Simulation summary

HISS gives Ba3ZnN2O (P4/mmm) a calculated smallest direct gap of 1.620 eV.
r2SCAN+D3(BJ)-ATM gives Na2CdTiO4 (I-4) a calculated smallest direct gap of 3.829 eV.